Computed values

[DFT-r2SCAN] amorphous-phase InGaZnO₄, Ga atom (bonded to 4 O; 2.07 Å from the defect) at an O vacancy (charge +2; the missing O was bonded to 1 Ga and 3 Zn; nearest metals Zn at 2.1 Å, Zn at 2.1 Å, Ga at 2.1 Å, Zn at 2.3 Å and Ga at 3.1 Å) (remark: such values missed their lab check; a learned potential made the glass): quadrupole coupling C_Q of ⁷¹Ga = 13.1 MHz, field-gradient asymmetry η = 0.26